Calculations on Ti2PdNi3Al2 [No. 115] ([001], [100] shear strain component = +4.5%) with PET-OMat-S (machine-learned potential) (remark: without LO-TO splitting) yield a highest optical phonon frequency at Γ of 345 1/cm.

Calculations on BaCo2Si2 [I4/mmm] with DFT (r2SCAN) yield a cell volume per atom of 18.7 Å^3/atom.

With DFT (r2SCAN), we obtain for Pt3Cu2 [No. 166] (at p = 4 GPa) a lowest optical phonon frequency at Γ (imaginary shown as negative) of 47.08 1/cm.

With DFT (LDA), we obtain for Zn4SSe3 [No. 215] a theoretical energy gap of 1.16 eV.

Calculations on YAuSO [No. 8] with DFT (r2SCAN) yield a mean electronic dielectric constant ε∞ of 5.682 and a n∞ (orientational average) of 2.384.

With DFT (LDA), we obtain for Sr2PdGa3 [No. 187] a cell volume per atom of 23.5 Å^3/atom.

With DFT-PBEsol, we obtain for LaBiO2Cl2 [No. 99] a ΔEf of -2.30 eV per atom.

With BEEF-vdW, we obtain for Sr2AsCl [R-3m] a ΘD (elastic) of 221.6 K.